Computed values

| Crystal | Space group | Functional | Result |
|---|---|---|---|
| BiCuSn3Se5 | P3m1 | DFT (r2SCAN) | density 6.47 g/cm^3; E_hull (compound itself excluded from the hull) 55 meV per atom; cohesive energy 3.22 eV/atom |
| Zn2HfTiN4 | P3m1 | DFT (r2SCAN) | density 7.56 g/cm^3; cohesive energy 5.21 eV/atom |
| Bi3O3S | P-31m | DFT (r2SCAN) | density 8.63 g/cm^3; E_hull (compound itself excluded from the hull) 172 meV per atom; cohesive energy 3.50 eV/atom; N(E_F) 0.16 per eV per atom |
| V4PtAu5N2 | P-6m2 | DFT (r2SCAN) | density 14.13 g/cm^3; E_hull (compound itself excluded from the hull) 36 meV per atom; cohesive energy 4.83 eV/atom; N(E_F) 0.45 per eV per atom |
| Ag2PdO3 | P63cm | DFT (r2SCAN) | density 7.63 g/cm^3; E_hull (compound itself excluded from the hull) 28 meV per atom; cohesive energy 3.36 eV/atom |
| In3AlP4 | I-42m | DFT (r2SCAN) | density 4.23 g/cm^3; E_hull (compound itself excluded from the hull) 3 meV per atom; cohesive energy 3.51 eV/atom |
| Ca2In2O5 | Pnma | DFT (r2SCAN) | density 5.07 g/cm^3; E_hull (compound itself excluded from the hull) 70 meV per atom; cohesive energy 4.98 eV/atom |
| KZnGa2P3 | Ama2 | DFT (r2SCAN) | density 3.61 g/cm^3; E_hull (compound itself excluded from the hull) 75 meV per atom; cohesive energy 3.07 eV/atom |